Computed values

At the r2SCAN+rVV10 level, a freestanding ZrO2 membrane with (-111) faces and 6 cation layers, derived from the monoclinic P21/c polymorph (bare, doped with 1 Ge for Zr per 44 Å² cell, dopants in the outermost cation layer) (remark: not checked against measurements) shows a mean effective coordination number (ECoN) of Ge of 4.8, a mean Ge–ligand bond length of 1.854 Å, a mean Ge Bader charge of 2.46 e and an average change in the vectors between bonded atoms far from any dopant of 0.02 Å.